First-principles data

When IrSi (Pm-3m) (at 1.5 GPa) is calculated with GGA-PBEsol, the lattice constant a is 2.974 Å, the ρ is 13.91 g/cm^3, the nearest-neighbor distance averaged over all atoms is 2.576 Å and the mean distance d_avg of the 8 nearest atoms from the Ir site is 2.576 Å. As measured, IrSi (Pnma) at ambient pressure has a density of 13.065 g/cm³ (X-ray).